Computed values

Calculations on the recoil ejection of Br from the surface of initially bare Si(100), with buckled dimers (p(2×2)), then modified (added Br: 6.8 per nm²) (kick along the outward normal to the Br atom, which has 1 Br-Si bond to the surface and is outermost, 1.18 nm² cell at 0 K) with r²SCAN yield a length of its Br-Si bond to the surface (before the kick) of 2.22 Å and a Bader charge of the kicked Br (before the kick) of -0.65 e.